Compound	Symmetry	System	Theory	Result
rhombohedral GaBAsSb	R3m, no. 160	(11-20) slab, d<sub>slab</sub> = 3.8 Å	PBEsol	electron affinity 4.11 eV
orthorhombic CoCuGe<sub>2</sub>	Pmn2<sub>1</sub>, no. 31	(100) slab, d<sub>slab</sub> = 7.0 Å	r²SCAN	work function 4.62 eV